Calculated properties

compound & case & functional & remark & result \\
\hline
reaction AlH3(N(CH3)3)* → AlH2(N(CH3)3)* + H* on Ir(111) precovered with 3.1 acac per nm² & 1.61 nm² cell, acac: acetylacetonate & rev-vdW-DF2 & the layer has a lower arrangement that the search missed; the layer rearranges into a higher form than its reference, and a lower one may exist; the search may have missed a lower arrangement of the layer & Al-H distance in the transition state (breaking bond) 2.63 Å; magnitude of the transition state's imaginary frequency (rigid slab) 372 cm-1; net Bader charge on the adsorbate in the transition state 1.75 e; zero-point correction to the forward barrier -0.07 eV \\
reaction AlH3(N(CH3)3)* → AlH2(N(CH3)3)* + H* on Al/Sc-terminated Al3Sc(111) precovered with 5.2 I per nm² & slab cell with a surface area of 1.16 nm² & rev-vdW-DF2 & - & Al-H distance in the transition state (breaking bond) 2.05 Å; magnitude of the transition state's imaginary frequency (rigid slab) 222 cm-1; net Bader charge on the adsorbate in the transition state -0.30 e; zero-point correction to the forward barrier -0.02 eV \\
AlH3* dissociation to AlH2* + H* at the (111) surface of platinum & - & rev-vdW-DF2 & - & Al-H distance in the transition state (breaking bond) 2.48 Å; magnitude of the transition state's imaginary frequency (rigid slab) 239 cm-1; net Bader charge on the adsorbate in the transition state 1.38 e; zero-point correction to the forward barrier -0.04 eV \\
reaction AlH2(N(CH3)2)* → AlH(N(CH3)2)* + H* on Al/Cu-terminated η2-CuAl(001) (axes b < c < a) & - & rev-vdW-DF2 & - & Al-H distance in the transition state (breaking bond) 2.65 Å; magnitude of the transition state's imaginary frequency (rigid slab) 375 cm-1; zero-point correction to the forward barrier -0.06 eV \\
AlH(CH3)2(ad) → Al(CH3)2(ad) + H(ad) on Al/Rh-terminated RhAl(110) precovered with CH2CHCH2 at 3.0 × 10¹⁴ cm⁻² & slab cell with a surface area of 1.01 nm² & rev-vdW-DF2 & - & Al-H distance in the transition state (breaking bond) 2.92 Å; magnitude of the transition state's imaginary frequency (rigid slab) 363 cm-1; net Bader charge on the adsorbate in the transition state 0.18 e; zero-point correction to the forward barrier -0.04 eV \\
reaction AlH2(acac)* → AlH(acac)* + H* on Co(0001) & acac: acetylacetonate & rev-vdW-DF2 & - & Al-H distance in the transition state (breaking bond) 2.19 Å; magnitude of the transition state's imaginary frequency (rigid slab) 403 cm-1; net Bader charge on the adsorbate in the transition state -0.13 e \\